DFT results

At the r²SCAN level, the triclinic MoS24Sc23Se24 (011) surface in #1 shows a surface energy of 0.23 J/m2. At the r²SCAN level, the hexagonal yttrium aluminum carbide YAl3C3 (10-11) surface in #194 (remark: may be polar) shows a surface energy of 2.05 J/m2. According to r²SCAN, the tetragonal Ta-Re-Pd compound Ta5Re2Pd (113) surface in #123 has a surface energy of 2.92 J/m2. According to r²SCAN, the (320) surface of orthorhombic ZnSiN2 in Pna21 (remark: may be polar) has a surface energy of 2.36 J/m2. At the r²SCAN level, the (101) surface of Ga2Ir3Se4 in P21/c shows a surface energy of 1.01 J/m2. At the r2SCAN+U level, the orthorhombic rhodium vanadate (221) surface in #63 shows a surface energy of 1.35 J/m2. At the r2SCAN+U+rVV10 level, the (001) surface of Ti2Sn2F15 in P1 shows a surface energy of 0.09 J/m2. At the r²SCAN level, the tetragonal O4PbSi (112) surface in #141 shows a surface energy of 0.89 J/m2. At the r2SCAN+U+rVV10 level, the tetragonal iron rhenium oxide FeReO5 (001) surface in #85 shows a surface energy of 0.34 J/m2. According to r²SCAN, the trigonal La-Rh compound La8Rh7 (20-21) surface in #164 has a surface energy of 1.00 J/m2. At the r²SCAN level, the monoclinic boron carbide (20-1) surface in #8 (remark: may be polar) shows a surface energy of 2.90 J/m2. At the r²SCAN level, the orthorhombic strontium nickel oxide SrNiO2 (111) surface in #19 (treated as non-magnetic) (remark: may be polar) shows a surface energy of 1.24 J/m2. At the r²SCAN level, the rhombohedral Al2Be7C2N4 (01-12) surface in #167 shows a surface energy of 2.17 J/m2. According to r²SCAN, the (10-1) surface of LiPr2SbO6 in P21/c has a surface energy of 1.15 J/m2. According to r2SCAN+rVV10, the (210) surface of Ba2BiInSe5 in Pnma has a surface energy of 0.40 J/m2. According to r²SCAN, the (131) surface of Ca4Ga6O12(O2) in Cmc21 (remark: may be polar) has a surface energy of 1.38 J/m2. According to r²SCAN, the hexagonal niobium nitride Nb5N6 (0001) surface in #193 has a surface energy of 2.26 J/m2. At the r²SCAN level, the orthorhombic NO2TaTi2 (021) surface in #25 shows a surface energy of 2.13 J/m2. At the r²SCAN level, the (010) surface of KCuHfSe3 in Cmcm shows a surface energy of 0.30 J/m2. According to r²SCAN, the trigonal hafnium aluminum carbide HfAl4C4 (0001) surface in #164 has a surface energy of 1.18 J/m2. At the r²SCAN level, the hexagonal nickel gallium germanide Ni3Ga2Ge (10-10) surface in #194 (treated as non-magnetic) shows a surface energy of 1.60 J/m2. At the r²SCAN level, the orthorhombic Cu2LiPS4 (230) surface in #31 shows a surface energy of 0.34 J/m2. At the r²SCAN level, the trigonal lithium zirconium nitride Li2Zr3N4 (0001) surface in #164 shows a surface energy of 0.20 J/m2. According to r2SCAN+rVV10, the (10-11) surface of Zr2AlN in P63/mmc has a surface energy of 1.96 J/m2. At the r²SCAN level, the orthorhombic CuHf3InPt3Sn2 (132) surface in #44 shows a surface energy of 1.74 J/m2. At the r²SCAN level, the orthorhombic strontium copper silicide SrCu2Si (100) surface in #63 shows a surface energy of 1.00 J/m2. At the r²SCAN level, the tetragonal Ge7O16Zr (101) surface in #82 shows a surface energy of 0.88 J/m2. According to r²SCAN, the monoclinic Mn-Ni compound MnNi2 (110) surface in #12 has a surface energy of 2.39 J/m2. According to r²SCAN, the (010) surface of InAlF4 in Cc has a surface energy of 0.47 J/m2. According to r²SCAN, the triclinic H3Mo16Ta2Te24 (101) surface in #2 has a surface energy of 0.38 J/m2. At the r2SCAN+rVV10 level, the rhombohedral bismuth scandium sulfide Bi3ScS6 (10-11) surface in #148 shows a surface energy of 0.48 J/m2. At the r2SCAN+rVV10 level, the tetragonal Ba38Bi16LaMoO16 (001) surface in #139 (remark: may be polar) shows a surface energy of 0.73 J/m2.